Formula	System	Method	Remark	Result
clean ruthenium (0001) surface	reaction C4H11OSi* → CH2* + C3H9OSi* at a full inhibitor layer of methoxytrimethylsilane (bound by SiMe3(OMe) → SiC4H11O* + ½ H2; 2.5 per nm²), 1.57 nm² periodic slab model	transition-state theory on rev-vdW-DF2//r2SCAN+rVV10	r2SCAN+rVV10 missed its lab check on layers' densities and losses; an unconfirmed saddle; some of the layer's molecules broke further as it was packed; the products may lie far above their lowest places; with estimated vibrations	lg(k_rev/s⁻¹), T = 250 °C 5.8
bare W(110)	reaction [C6H12BO2]* + HfCl4 → Cl* + [C6H12BO2]HfCl3* at a full inhibitor layer of pinacolborane (bound by HBpin → BC6H12O2* + ½ H2; 2.7 per nm²), 1.48 nm² cell, gas at 10 Pa	transition-state theory on rev-vdW-DF2//r2SCAN+rVV10	not checked against measurements; from a constrained structure, not a true saddle; the top may be a constrained point on the way into the layer; with estimated vibrations	log10 of the site-normalised net rate (s⁻¹) at 150 °C, parallel reactions not considered -24.2; log10 of the site-normalised net rate (s⁻¹) at 250 °C, parallel reactions not considered -19.8; log10 of the site-normalised net rate (s⁻¹) at 350 °C, parallel reactions not considered -16.8